First-principles data

| Compound | System | Method | Remark | Reactant adsorption energy (negative if bound) [eV] | Energy of the product relative to the separated reactants [eV] |
|---|---|---|---|---|---|
| otherwise Cl-covered Si(001)-2×1 | reaction PH3(g) → PH2* + H* (dissociative adsorption) at the two atoms of one dimer (bare Si and bare Si), 2.36 nm² cell | RPBE//r2SCAN+rVV10 | not checked against measurements | -0.82 | -1.83 |